hydroxylated m-HfO₂(1̄11) slab with 2.3 singly coordinated and 2.3 bridge-bonded OH groups per nm² of surface, Ge atom (in Cl3Ge; bonded to 3 Cl, and to 3 O of the surface) of reacted GeCl4 (split into Cl3Ge (on Hf and O) and Cl (on Hf)), adsorbate coverage of 0.76 per nm² | HSE06 ΔSCF on r²SCAN+rVV10 geometries (remark: not checked against measurements; a 3p hole stands in for the 3d one; other products may be lower) | core-level Ge 3d5/2 binding-energy shift (relative to Ge bonded to 4 Cl in gaseous GeCl4) -2.53 eV
pristine Mo(110), Ge atom (bonded to 4 Mo of the surface) of reacted GeCl4 (split into Ge (on Mo) and 4 × Cl (on Mo)), adsorbate coverage of 0.89 per nm² | PBEsol ΔSCF on r²SCAN+rVV10 geometries (remark: not checked against measurements; a 3p hole stands in for the 3d one; other products may be lower) | core-level Ge 3d5/2 binding-energy shift (relative to Ge bonded to 4 Cl in gaseous GeCl4, after adding the adsorbate-free surface's work function) -6.44 eV